First-principles data

## Sn2MgBaSe6 [Pnma], non-spin-polarized
r2SCAN results
computed electronic band gap: 0.82 eV

## TaGdB4 [Pbam]
r2SCAN results
formation energy per atom: -0.66 eV atom⁻¹

## VSnO3F [Pnma]
r2SCAN+rVV10 results
net magnetic moment μ: 0.00 μ_B/atom

## SnNiSb2S6 [Pnnm]
r2SCAN+rVV10 results
formation energy per atom: -0.35 eV atom⁻¹

## Mn3P2 [P-3m1]
r2SCAN results
atomic volume: 16.2 A^3/atom

## TiYN2 [C2/m]
r2SCAN results
atomic volume: 12.0 A^3/atom

## RuCrFe2O6 [R3]
r2SCAN+U results
atomic volume: 10.2 A^3/atom

## Ta3GaN6 [C2]
r2SCAN results
formation energy per atom: -0.98 eV atom⁻¹

## full-Heusler SnZrCo2
r2SCAN results
mass density: 8.87 g/cc
ΔE vs. competing phases: -39 meV atom⁻¹
cohesion energy: 5.00 eV atom⁻¹
DOS at E_F: 0.19 per eV per atom
expt.: density = 8.99 g/cm³ (AlCu2Mn type, X-ray density)

## Cu5FeSc6O13 [P-6m2]
r2SCAN+U results
G-modulus: 48 GPa
Young's modulus: 132 GPa

## MoNb2O7 [C2/c]
r2SCAN+rVV10 results
computed electronic band gap: 0.00 eV

## In3C [P-3]
r2SCAN results
mass density: 6.20 g/cc
cohesion energy: 3.65 eV atom⁻¹
DOS at E_F: 0.40 per eV per atom

## Ga3Zr [I4/mmm], non-spin-polarized
r2SCAN results
formation energy per atom: -0.51 eV atom⁻¹

## BeZnP2 [Cmcm], (021) surface
r2SCAN results
WF: 4.98 eV

## Mn2SrGe [I4/mmm]
r2SCAN results
net magnetic moment μ: 0.50 μ_B/atom

## CoB [Pnma]
r2SCAN results
net magnetic moment μ: 0.00 μ_B/atom

## TaOI2Br [C2/m]
r2SCAN+rVV10 results
mass density: 6.04 g/cc
ΔE vs. competing phases: 7 meV atom⁻¹
cohesion energy: 4.50 eV atom⁻¹

## Sn2CrHf [Pmma], non-spin-polarized
r2SCAN results
formation energy per atom: 0.45 eV atom⁻¹

## NbCoTe2 [P21/c], double counting: fixed, kelvin: 600
PBEsol+DMFT at 600 K with a fixed double counting, paramagnetic results
energy gap from paramagnetic DMFT: 0.0 eV
DMFT mass enhancement 1/Z: 1.50
DMFT Sommerfeld coefficient per mole of formula units: 13.1 mJ/(mol K²)
DMFT long-time local moment along one axis in the paramagnetic state, maximum over sites: 0.40 μB
largest instantaneous local magnetic moment along one axis from DMFT: 1.75 μB

## AlSi6 [P-3m1]
r2SCAN results
mass density: 2.29 g/cc
ΔE vs. competing phases: 58 meV atom⁻¹
cohesion energy: 4.46 eV atom⁻¹
DOS at E_F: 0.06 per eV per atom

## RuO2 [Pbcn], (1 1 1)-oriented surface
r2SCAN results
WF: 5.31 eV
expt.: RuO2 (tetragonal, P42/mnm): work function = 5.2 eV

## Mo6La4O19 [I23], j: 0.1, double counting: following, bands: r2scan, kelvin: 600
r2SCAN+DMFT at 600 K with J = 0.1 eV results
magnetic-ion character at the poorer band edge in DMFT, set to 0 if gapless or if a wide band determines the gap: 0.00 %

## Li(CF4)3(PF6) [P-1]
r2SCAN+rVV10 results
atomic volume: 12.0 A^3/atom

## Al3MnCa2 [P63/mmc], (11-20)-oriented surface
r2SCAN results
specific surface energy: 1.08 J/m^2

## NbN2 [C2/m]
r2SCAN results
mass density: 4.47 g/cc
ΔE vs. competing phases: 48 meV atom⁻¹
cohesion energy: 6.25 eV atom⁻¹
DOS at E_F: 0.16 per eV per atom

## CoYSi2 [P21/m], (0 1 0)-oriented surface
r2SCAN results
specific surface energy: 1.54 J/m^2

## Fe2MnO4 [R-3m]
the RPA on the spins' coupling (on r2SCAN+U's orbitals) results
E_AFM − E_FM (RPA): -315 meV per magnetic atom

## OsMg2Li3O6 [Fddd]
HSE06 results
atomic volume: 9.0 A^3/atom

## Ga2CuAsSe2 [I-4m2]
r2SCAN results
net magnetic moment μ: 0.00 μ_B/atom

## PdScAlTe5 [P3m1]
r2SCAN+rVV10 results
formation energy per atom: -0.72 eV atom⁻¹

## VSiB2O6 [R-3]
the spin-polarised Bethe-Salpeter equation (on G0W0's levels from HSE06) results
lowest d-d exciton energy (BSE): 0.84 eV

## Sn3O2 [P21/c]
r2SCAN+rVV10 results
atomic volume: 19.4 A^3/atom